K$_2$LaO$_5$As (Pna2$_1$)
functional: r2SCAN
average volume per atom: 17 Å3/atom

NaAsS2 (Cc)
functional: r2SCAN
density: 2.83 g/cm3
energy relative to competing phases: -42 meV atom⁻¹
crystal binding energy relative to isolated atoms: 3.18 eV per atom
observed: NaAsS2 (monoclinic, P21/c): density 2.86 g/cm³ (directly measured density)